First-principles data

When substitutional Cu on Al sites at the Σ5 (310)[001] STGB in L1₂ Al3Sc (1.89 at/nm² of solute) is calculated with r²SCAN, the smallest distance between an copper atom and any aluminum atom is 2.54 Å, the smallest distance between an copper atom and any scandium atom is 3.08 Å and the additional expansion perpendicular to the boundary plane vs. the clean boundary is -0.10 Å.
We ran r²SCAN on Cu substituting for Al at the Σ3 (112)[1-10] symmetric tilt grain boundary in CsCl-type RuAl (4.59 solute atoms per nm²) (remark: a lower, rearranged form isn't counted) and found that its smallest distance between an copper atom and any aluminum atom is 2.51 Å, its smallest distance between an copper atom and any ruthenium atom is 2.58 Å, its QTAIM (Bader) atomic charge of the Cu solute is -0.15 e and its additional expansion perpendicular to the boundary plane vs. the clean boundary is -0.07 Å.